Calculated properties

DFT-PBEsol gives PtSn₃S₇Se in #160 a bulk modulus of 42 GPa. DFT (LDA) gives Pb₄SnTe₅ in #12 an energy of formation of -0.34 eV per atom. PET-OMAD-S (machine-learned potential) gives VGe2 in Fddd a lowest optical phonon at the zone centre (negative if imaginary) of 111.0 cm⁻¹. DFT-r2SCAN gives TiNbVW in #216 a lowest optical phonon at the zone centre (negative if imaginary) of 163.6 cm⁻¹. r2SCAN+D3(BJ) predicts that 1T-zirconium(IV) telluride in #164 has a lowest optical phonon at the zone centre (negative if imaginary) of 104.2 cm⁻¹. PBEsol+D3(BJ) predicts that Zn₄Te₃O in #215 (remark: doubtful) has a density of states within about 0.2 eV of the Fermi level of 0.260 states/eV per atom. PET-OMat-S (machine-learned potential) predicts that CaSiAs₂ in #122 has a lowest optical phonon at the zone centre (negative if imaginary) of 60.71 cm⁻¹. DFT-PBEsol gives Y₂PbSnO₆ in #148 (lattice fixed to that of La₂PbSnO₆) a mean distance to the nearest neighbour of 2.186 Å and a mean distance from the Y site to its 6 nearest neighbours of 2.326 Å.